Task: estimate the RPBE result for Ag at the Σ3 (112)[1-10] twin (coherent, symmetric tilt) in bcc Mo (solute coverage 1.37 atoms/nm²) (remark: the same calculation in r2SCAN missed its lab check).
Answer: strongest-binding-site segregation energy, relative to the most stable site in bulk Mo (negative if bound) -0.36 eV